## monoclinic O2Zr, Ca_Zr-H_i, charge 0, spin 1/2, about C1 symmetry, nucleus: Zr with 7 O at 2.07 to 2.23 Å, 3.56 Å from the atom with the most spin, mean of 2 alike
HSE06 results
remark: this charge is never the stable one
⁹¹Zr quadrupole coupling constant CQ: -21.8 MHz
asymmetry parameter η: 0.51
atomic spin population (Voronoi partitioning): -0.003 electrons
s-orbital spin population in the atom's PAW sphere: -0.001 electrons
integrated d spin density inside the atomic PAW sphere: -0.003 electrons

## ordered Hf0.5Zr0.5O2 (Pc, #7), Mg_Hf-W_Hf, polar orthorhombic phase, Hf and Zr in alternate (001) planes, charge +1, spin 1/2, about C1 symmetry, nucleus: Zr with 7 O at 2.02 to 2.28 Å, 2.28 Å from the atom with the most spin
HSE06 results
⁹¹Zr quadrupole coupling constant CQ: -34.3 MHz
asymmetry parameter η: 0.14
atomic spin population (Voronoi partitioning): -0.011 electrons
s-orbital spin population in the atom's PAW sphere: -0.002 electrons
p-orbital spin population in the atom's PAW sphere: -0.001 electrons
integrated d spin density inside the atomic PAW sphere: -0.008 electrons

## ZrSiO4 (I41/amd), Al on Si's site next to P on Si's site, charge +1, spin 1/2, about Cs symmetry, nucleus: Zr with 8 O at 2.07 to 2.30 Å, 2.23 Å from the atom with the most spin
HSE06 results
⁹¹Zr quadrupole coupling constant CQ: 16.1 MHz
asymmetry parameter η: 0.85
atomic spin population (Voronoi partitioning): -0.010 electrons
s-orbital spin population in the atom's PAW sphere: -0.002 electrons
p-orbital spin population in the atom's PAW sphere: -0.001 electrons
integrated d spin density inside the atomic PAW sphere: -0.007 electrons